Simulation summary

- MnCl2F (C2/c, #15): r²SCAN+U+rVV10 formation energy -1.74 eV/atom
- MoTcFeB2 (Cmmm): r2SCAN meta-GGA atomic volume 10.3 A^3/atom